Calculated properties

Formula & Space group & Method & Remark & Formation energy per atom [eV atom⁻¹] \\
\hline
Ni2AuIn2 & P3m1 & LDA & - & -0.12 \\
In$_{4}$AuSb$_{5}$ & Imm2 & HSE06 & - & -0.09 \\
SrMn$_{2}$Cl$_{6}$ & P-31m & r2SCAN & - & -2.03 \\
CaCu$_{2}$GeS$_{4}$ & I222 & PET-OMat-S (machine-learned potential) & - & -0.75 \\
CsLiCd$_{3}$O$_{4}$ & Cm & HSE06 & - & -1.19 \\
HfWS$_{2}$Te$_{2}$ & P3m1 & r²SCAN+rVV10 & - & -0.76 \\
Rb$_{2}$KIrBr$_{6}$ & Fm-3m & r2SCAN & - & -1.44 \\
Mg$_{3}$Cd$_{3}$SeTe$_{5}$ & P3m1 & PET-MAD-S 1.6 (machine-learned potential) & - & -0.87 \\
CoMo$_{3}$ & Immm & LDA & doubtful: it includes the strain energy of another functional's geometry & 0.21 \\
Hg2Be4S3Se3 & P3m1 & r²SCAN+D4 & doubtful: it includes the strain energy of another functional's geometry & -0.71 \\
ordered Ga$_{2}$Se$_{2.5}$S$_{0.5}$ & Cm & MACE-MPA-0+D3(BJ) (machine-learned potential) & - & -0.57 \\
Cd4ZnS3Te2 & R3m & r2SCAN & - & -0.66 \\
KAgH$_{3}$ & I4/mmm & r2SCAN & - & -0.04 \\
ZnCd$_{2}$O$_{3}$ & Cc & HSE06 & doubtful: it includes the strain energy of another functional's geometry & -1.17 \\
KAlS$_{2}$ & C2 & PBEsol & - & -1.28 \\
BaSr$_{2}$Ga & P4mm & PBEsol & - & -0.20 \\
Hf$_{2}$TiTe$_{6}$ & C2/m & optB88-vdW & doubtful: it includes the strain energy of another functional's geometry & -0.79 \\
ZrPtIn & P-62m & SevenNet-0 (machine-learned potential) & - & -0.79 \\
PtPbO4 & I41md & LDA & - & -0.99 \\
B$_{4}$NPAs$_{2}$ & Pm & HSE06 & - & -0.09 \\
YCu$_{3}$Ge & P4mm & AM05 & - & -0.33 \\
In$_{2}$HfO$_{5}$ & Cmcm & r²SCAN+D3(BJ)-ATM & - & -2.53 \\
MoFe$_{4}$ & I4/m & LDA & doubtful: it includes the strain energy of another functional's geometry & 0.09 \\
Cd$_{6}$S$_{5}$Se & P3m1 & r2SCAN & - & -0.81 \\
ZrSi$_{3}$C$_{4}$ & R3m & r2SCAN & - & -0.18 \\
Sn$_{2}$Ge$_{2}$STe$_{3}$ & Pm & r2SCAN & doubtful: it includes the strain energy of another functional's geometry & -0.17 \\
Zr2ZnAl & Pmmm & SevenNet-0 (machine-learned potential) & - & -0.37 \\
ordered Be$_{2}$Zr$_{0.5}$Ti$_{0.5}$ & Immm & AM05 & doubtful: it includes the strain energy of another functional's geometry & -0.12 \\
TaCu5Al4 & P4/mmm & AM05 & - & -0.16 \\
Ag8SF6 & R-3 & r2SCAN & - & -0.97 \\
Cs2SeF2Br3Cl & Fmm2 & r²SCAN+D3(BJ)-ATM & - & -1.65 \\
BaSr$_{2}$Mg$_{2}$As$_{4}$ & C2/m & r²SCAN+SOC & - & -1.17 \\